Calculated properties

formula, space group, case, theory, remark, result
SrZrO3-based perovskite alloy with 1 In on the Zr sublattice and 1 F on the O sublattice per 8 formula units, -, "minimum-energy configuration among those sampled, fully optimized, P1 symmetry, a ≤ b ≤ c in pseudocubic notation, monodomain, clamped-cell response at 0 K", r2SCAN+rVV10 with PBEsol's Born charges and ε∞, this method missed its lab check, smallest principal component of the static permittivity tensor 26.2; median eigenvalue of the static permittivity tensor εs 29.4; max. principal static k-value 32.7
clean Rh(111), -, "ordered monolayer of the carboxylic acid C12H22O2 (R-COOH → RCOO* + ½ H2, R = undec-10-enyl), packing density 4.6 molecules/nm², 2 per supercell", BEEF-vdW on rev-vdW-DF2 geometries, this kind of calculation missed its lab check; such changes were mostly too negative, work function change upon coating -1.09 eV
reactant-side complex in the gas-phase protolytic ligand exchange Ti(CH3)Cl3 + CH3CH(CH3)OH → Ti(CH3CH(CH3)O)(CH3)Cl2 + HCl, -, S = 0, ωB97M-V//ωB97X-D3(BJ), not checked against measurements, ΔH(298 K) relative to separated reactants -52.3 kJ/mol
m-hafnia, -, "vanadium replacing Hf, charge +2, spin 1/2, about C1 symmetry, nucleus: Hf with 7 O at 2.02 to 2.25 Å, 2.2 Å from the atom with the most spin", DD-PBE0 on HSE06 geometries, "hardly checked against measurements for such a metal; a lower, rearranged state exists; the isotropic part lacks core polarization", Hf-177 isotropic HFCC -13.1 MHz; dipolar ¹⁷⁷Hf hyperfine coupling constant T (A∥ = a_iso + 2T) -0.74 MHz
Ru(C2H5)Cp(CO)2 adsorbed on Ru(10-15) precovered with 11.8 H per nm², -, cell cross-section 1.69 nm^2, optB88-vdW//rev-vdW-DF2, the same calculation in rev-vdW-DF2 missed its lab check on clean surfaces, energy of adsorption (negative = exothermic) -1.89 eV
gaseous BMe2Ph, -, name: dimethyl(phenyl)borane, binary-encounter-Bethe (BEB) theory on Hartree-Fock orbitals with an ωB97M-V threshold, not checked against measurements, ⟨σ_ion v⟩ for Maxwellian electrons at kT_e = 2 eV 5.7e-16 m³/s; ⟨σ_ion v⟩ for Maxwellian electrons at kT_e = 3 eV 4.2e-15 m³/s; ⟨σ_ion v⟩ for Maxwellian electrons at kT_e = 5 eV 2.6e-14 m³/s; ⟨σ_ion v⟩ for Maxwellian electrons at kT_e = 10 eV 1.4e-13 m³/s
a-In–Ga–Zn–O with cation ratio In:Ga:Zn = 3:2:1, -, "O atom (bonded to 2 In and 1 Ga; 3.05 Å from the defect) at an O vacancy holding one H (charge +1; as H on metal; the missing O was bonded to 2 In and 1 Ga; nearest metals In at 1.9 Å, In at 2.1 Å, Ga at 2.7 Å, Ga at 3.1 Å and Ga at 3.4 Å)", LAK on r2SCAN geometries, such values missed their lab check; a learned potential made the glass, C_Q(¹⁷O) 4.16 MHz
rutile stannic oxide, P42/mnm, "point defect C_O, M_tot = 1 μ_B at q = +5, M_tot = 0 μ_B at q = +4, metastable state at q = +5", HSE06, it has rearranged away from the named sites; one charge is never the lowest (negative U); the same atoms are lower as another defect; a lower electronic state was found; an unsure charge correction; such values missed their lab check, "lattice relaxation energy in charge state +5, starting from the relaxed structure of charge state +4 1.74 eV; Huang–Rhys S of the final charge state +5 after a vertical transition at the geometry of charge state +4 67; energy of the effective phonon mode at charge +5, 1D configuration coordinate for the +5/+4 transition 23 meV; lattice relaxation energy in charge state +4, starting from the relaxed structure of charge state +5 1.30 eV; Huang–Rhys S of the final charge state +4 after a vertical transition at the geometry of charge state +5 37; energy of the effective phonon mode at charge +4, 1D configuration coordinate for the +5/+4 transition 31 meV"